Simulation summary

At the r²SCAN level, LiNCO (R3m, No. 160) shows a conduction-band effective mass of 0.67 m0.
At the r2SCAN+rVV10 level, SnTiS2Te2 (P-3m1, No. 164) shows a theoretical density of 5.249 g/cm^3, a mean NN distance of 2.697 Å, a lattice constant a of 3.764 Å, a c of 12.53 Å and an average nearest-neighbor distance at the 6-coordinate Ti site of 2.514 Å.
According to rVV10, C14H20CuF12N2O2 (P2/c, No. 13) has a largest local spin magnetic moment μ_spin of 0.556 Bohr magnetons.
At the PET-OMat-S (machine-learned potential) level, hafnium cadmium carbide (Hf3CdC) (Cmcm, No. 63) shows a bulk modulus B0 of 125 GPa.
According to r²SCAN, TiGe2O6 (P-31m) has a conduction-band effective mass of 1.32 m0.
At the HSE level, rubidium aluminum bismuth hydride (RbAlBiH) (P3m1, No. 156) (remark: doubtful) shows a harmonic average of the effective mass of holes over crystal directions of 0.143 m0.
At the GGA-PBEsol level, Al2PtRu2IrMn2 (P-4m2, No. 115) shows a lowest zone-center optical phonon frequency (negative if imaginary) of 98.71 cm-1.
According to GGA-PBEsol, SrCaSnGeSe4 (P2/m) (remark: doubtful: it relaxed to a cell whose proportions differ from the given one's by over 8%) has an atomic volume of 26 A^3/atom.
According to r²SCAN, In2Al5Sb6As (R3m) has an atomic volume of 30 A^3/atom.
According to r2SCAN+rVV10, Ta2Mo5Co intermetallic (Pmmm, No. 47) has a total magnetic moment per atom of 0.2 μB/atom.
According to GGA-PBEsol, ScAgCu4 intermetallic (F-43m, No. 216) has a theoretical density of 8.283 g/cm^3, a mean NN distance of 2.570 Å, a lattice constant a of 6.885 Å and an average nearest-neighbor distance at the 16-coordinate Sc site of 2.887 Å.
At the PET-MAD-S 1.6 (machine-learned potential) level, Pb4BeSSe4 (I4/m, No. 87) (remark: without LO-TO splitting) shows a highest Γ-point phonon frequency of 264 cm-1.